First-principles data

Crystal, Space group, System, Method, Remark, Result
FeCo2Pb, Fm-3m, -, r²SCAN, -, density 11.29 g/cm³; mean distance to the nearest neighbour 2.631 Å; lattice constant a 6.075 Å; mean distance from the Pb site to its 8 nearest neighbours 2.631 Å
tritin tetroxide (Sn3O4), P21/c, -1% axial strain in the [001] direction, LDA, -, volume 16 Å³ per atom
Ba3SnO4, I4/mmm, -, GGA-PBEsol, -, formation energy -2.1 eV per atom
WTi5, R32, keeping the WAl5 lattice, GGA-PBEsol, -, density of states within about 0.2 eV of the Fermi level 1.230 states/eV per atom
PdAu2Zn2, R-3m, under an applied pressure of 3 GPa, HSE, -, calculated band gap 0.0 eV
Ta2W3CN4, P3m1, -, MACE-MPA-0 (machine-learned potential), -, formation energy -0.5 eV per atom
CoNiCuSn2, P3m1, -, r²SCAN+rVV10, -, volume 15 Å³ per atom
Sb4GaP4As, Imm2, -, r²SCAN, -, formation energy 0.3 eV per atom
CrGa2, P6/mmm, -, HSE, without LO-TO splitting, highest zone-center phonon 224 cm⁻¹
Cs2TeBr3Cl3, Cm, -, BLYP, -, electron effective mass 0.77 electron masses
TaV2SiC4, P3m1, +2% equibiaxial strain in (10-10), r²SCAN, -, "density of states within about 0.2 eV of the Fermi level 0.596 states/eV per atom; energy relative to the unstrained cell 11.04 meV/atom; mean in-plane stress, positive in tension 7.348 GPa"
In2Ga2PAs3, P3m1, -, HSE, -, calculated smallest direct gap 0.480 eV
Al2SiO, I-42d, -, HSE, -, calculated band gap 0.0 eV
IrRh, P-6m2, -, r²SCAN+rVV10, -, density of states within about 0.2 eV of the Fermi level 1.384 states/eV per atom; mean Fermi velocity 4.375 10⁵ m/s
ZrNbWPd, Immm, -1% uniaxial strain along [010], r²SCAN, without LO-TO splitting, highest zone-center phonon 249 cm⁻¹
Co4Ni, I4/m, -, TM, doubtful: it includes the strain energy of another functional's geometry, formation energy 0.0 eV per atom
NiGe2, Pnnm, -, HSE, -, lowest optical phonon at the zone centre (negative if imaginary) 62.58 cm⁻¹
ZnPb2S3, Immm, -, HSE, -, formation energy -0.5 eV per atom
IrAgCuGa, F-43m, -, MS0, -, volume 14 Å³ per atom
MgYSiGe2, P3m1, on the lattice of MgYGaGe2, MS-B86bl, -, density of states within about 0.2 eV of the Fermi level 0.443 states/eV per atom
BeZnTe2, I-42d, -, PBE0, doubtful: it includes the strain energy of another functional's geometry, energy relative to the P-4m2 structure -12.14 meV/atom
AgCu, P4/nmm, -, PET-OMAD-S (machine-learned potential), -, formation energy 0.1 eV per atom
Sn6SiGe3, R3m, -, r²SCAN, -, density 5.343 g/cm³; mean distance to the nearest neighbour 2.619 Å; lattice constant a 4.389 Å; lattice constant c 53.54 Å; mean distance from Ge to its 4 nearest neighbours 2.647 Å; mean distance from Si to its 4 nearest neighbours 2.594 Å
BaAuSi, Pmma, keeping the SrAuSi lattice, r²SCAN, -, mean distance to the nearest neighbour 2.685 Å; mean distance from the Ba site to its 14 nearest neighbours 3.482 Å
Ga2AlNSb2, I-4m2, -, r²SCAN, -, formation energy 0.5 eV per atom
In2TeS4, C2/m, -2.25% equibiaxial strain in (001), RS-DDH, -, calculated band gap 1.9 eV
KLaSnF6, P3, -, GGA-PBEsol, -, electron effective mass 1.57 electron masses
Ta2V3, Fmmm, -, MACE-MPA-0 (machine-learned potential), -, lowest optical phonon at the zone centre (negative if imaginary) 68.88 cm⁻¹
H5NCl2, Imm2, -, PET-OMat-S+D3(BJ) (machine-learned potential), -, volume 14 Å³ per atom
Y3AlN, Pm-3m, on the lattice of Sc3AlN, GGA-PBEsol, -, density of states within about 0.2 eV of the Fermi level 0.304 states/eV per atom
cubic antiperovskite Mg3NAs, -, -, r²SCAN+SOC, -, formation energy -0.9 eV per atom
Ag2ZnSnTe4, I-4, +1.5% equibiaxial strain in (001), r²SCAN, -, strain normal to the (001) plane -2.047 %